* NiIn4 (Pm-3m): GGA-PBEsol lowest optical-branch frequency at the BZ center (negative for an imaginary mode) 39.51 1/cm
* sodium copper rhodium chloride Na2CuRhCl6 (R3): GGA-PBEsol lowest optical-branch frequency at the BZ center (negative for an imaginary mode) 65.93 1/cm
* InGa2P2As (I-4m2), at 2 GPa: PET-MAD-S 1.6 (machine-learned potential) lowest optical-branch frequency at the BZ center (negative for an imaginary mode) 72.40 1/cm, lattice thermal conductivity at room temperature, averaged over x, y and z 33.40 W/m-K, basal-plane (⊥ c) lattice thermal conductivity at room temperature 36.41 W/m-K, isotopically pure lattice thermal conductivity κ_pure at room temperature, averaged over x, y and z 34.03 W/m-K
* Ni2CuIn (P4/mmm): GGA-PBEsol lowest optical-branch frequency at the BZ center (negative for an imaginary mode) 125.9 1/cm, ρph(300 K) in the ab plane 10.06 μΩ·cm, phonon-limited resistivity along the c axis at room temperature 4.923 μΩ·cm, EPC constant λ 0.118, electron mean free path at room temperature 21.86 nm
* CaPN (P21/m): HSE lowest optical-branch frequency at the BZ center (negative for an imaginary mode) 111.1 1/cm
* YFeB2O6 (R-3): HSE (remark: not the ground state) lowest optical-branch frequency at the BZ center (negative for an imaginary mode) 146.5 1/cm
* Co3Zn (P-6m2): r²SCAN lowest optical-branch frequency at the BZ center (negative for an imaginary mode) 84.93 1/cm
* K2SeI4 (I4/mmm), +1.12% shear strain between [001] and [110]: GGA-PBEsol lowest optical-branch frequency at the BZ center (negative for an imaginary mode) 28.90 1/cm, average electronic part of the relative permittivity 4.591, n∞ (orientational average) 2.143